Task: estimate the LDA result for Hf on the Nb site in tetragonal Nb-Mo-Zn compound Nb$_2$MoZn in #123 (1 in 16).
Answer: D(E) averaged from about 0.4 eV below to about 0.4 eV above E$_F$ 0.583 states/eV per atom

Task: estimate the r²SCAN result for a (001)-oriented surface of TiNiSi-type MnCoGe (3.5 Å film).
Answer: D(E) averaged from about 0.2 eV below to about 0.2 eV above E$_F$ 0.488 states/eV per atom, degree of spin polarisation around E$_F$ -8.28 % and highest spin magnetic moment among all atomic sites 3.925 μB